DFT results

amorphous phase of InGaZnO4 (3 K/ps quench), O atom (bonded to 2 In and 1 Ga; 3.94 Å from the defect) at interstitial H (charge -1; as H on metal; nearest metals Zn at 1.8 Å, Zn at 2.0 Å, Ga at 2.0 Å, Ga at 2.8 Å and Zn at 3.1 Å); r2SCAN (remark: not checked against measurements; a learned potential made the glass; usually not the lowest form at this charge; without the cell's charged background, about 0.2 eV higher per unit of positive charge; with the core hole its sign may differ); O 1s binding energy shift in the initial-state approximation, relative to the O mean in the pristine film -0.15 eV; ΔE_B(O 1s, initial state) with respect to the same site in the defect-free cell -0.01 eV